Calculations on monoclinic Zr2ON2 [No. 12] with r²SCAN yield an electronic dielectric permittivity εel (r2SCAN meta-GGA) of 7.59.
Calculations on triclinic GeSeS [No. 2] with r²SCAN yield an electronic dielectric permittivity εel (r2SCAN meta-GGA) of 5.47.
With r²SCAN, we obtain for monoclinic Ba2SiS4 [No. 11] an electronic dielectric permittivity εel (r2SCAN meta-GGA) of 4.53.
Calculations on monoclinic Ga3F8 [No. 9] with r²SCAN yield an electronic dielectric permittivity εel (r2SCAN meta-GGA) of 5.56.
With r²SCAN, we obtain for MgBeC [P4/nmm] an electronic dielectric permittivity εel (r2SCAN meta-GGA) of 7.86.
Calculations on monoclinic LiCuAlBS4 [No. 7] with r²SCAN yield an electronic dielectric permittivity εel (r2SCAN meta-GGA) of 5.55.
With r²SCAN, we obtain for Li2Sr2Mg2SiTe3 [P-3m1] an electronic dielectric permittivity εel (r2SCAN meta-GGA) of 6.92.
Calculations on monoclinic SrTeO3 [No. 14] with r²SCAN yield an electronic dielectric permittivity εel (r2SCAN meta-GGA) of 3.45.
With r²SCAN, we obtain for trigonal LiSn2F9 [No. 165] an electronic dielectric permittivity εel (r2SCAN meta-GGA) of 2.19.
With r²SCAN, we obtain for orthorhombic Na3CuO2 [No. 72] an electronic dielectric permittivity εel (r2SCAN meta-GGA) of 3.54.
With r²SCAN, we obtain for KNa2Cu2AgP2 [P2/c] an electronic dielectric permittivity εel (r2SCAN meta-GGA) of 9.63.
Calculations on α-Li3BN2 with r²SCAN yield an electronic dielectric permittivity εel (r2SCAN meta-GGA) of 3.64.
Calculations on orthorhombic BaLaSiN3 [No. 64] with r²SCAN yield an electronic dielectric permittivity εel (r2SCAN meta-GGA) of 6.25.
Calculations on orthorhombic CdInAsTe [No. 31] with r²SCAN yield an electronic dielectric permittivity εel (r2SCAN meta-GGA) of 10.41.
With r²SCAN, we obtain for wurtzite-derived ZnSiN2 an electronic dielectric permittivity εel (r2SCAN meta-GGA) of 4.79.
With r²SCAN, we obtain for tetragonal Ba2TiGe2O8 [No. 100] an electronic dielectric permittivity εel (r2SCAN meta-GGA) of 3.29.